DFT results

Task: estimate the HSE06-D3(BJ)//r2SCAN+rVV10 result for the reaction SbH3(g) → SbH2* + H* (dissociative adsorption; SbH2 goes to the Sn atom and H to the Ge atom) at the two atoms of one dimer (bare Ge and bare Sn) on Ge(001)-(2×1) with all other surface sites capped by H (cell cross-section 2.56 nm² parallel to the surface) (remark: not checked against measurements; one fragment hasn't reached its own site; other bonds change too).
Answer: energy of the product relative to the separated reactants -1.81 eV

Q: What does PBE0-D3(BJ) on r2SCAN+rVV10 geometries give for the reaction W-O + H2S → W-SH + H-O of one molecule with one W-O bond in vitreous WO3 (at one 1.7 Å bond picked for a low transition state, with the attacked W bonded to 4 O, and the leaving O to 1 W) (remark: the same calculation in r2SCAN+rVV10 missed its lab check on reaction energies; a learned potential made the glass; other bonds change too; its cells are open ones, with large voids; the search is unsure in glasses with a metal; the attacked bond doesn't fully break)?
A: The reaction energy ΔE referenced to the isolated molecule and the bare glass, negative if favorable is -1.14 eV.

Q: What does r2SCAN+rVV10 give for the reaction SiHCl2* → SiHCl* + Cl* (decomposition of an adsorbed fragment; the group's Cl moves to a surface Ge atom that is bonded to its site, and its Si atom bonds to a surface Ge atom that is bonded to its site) at neighbouring atoms of two dimers in one row (Ge-SiHCl2 and Ge-H) on otherwise clean germanium (001)-(2×1) surface (cell cross-section 2.56 nm² parallel to the surface) (remark: not checked against measurements; a state with two lone dangling bonds may have a lower, spin-polarized form; the reference surface relaxed to a lower form)?
A: The reaction energy, E(products) − E(reactants) is 0.34 eV.

Task: estimate the r2SCAN+rVV10//rev-vdW-DF2 result for the reaction CH3CHCH2* → CH2CHCH2* + H* on Si-terminated IrSi(011) (axes b < a < c) precovered with 5.1 Cl per nm² (1.57 nm² cell) (remark: not checked against measurements).
Answer: reaction energy with each species adsorbed separately -0.28 eV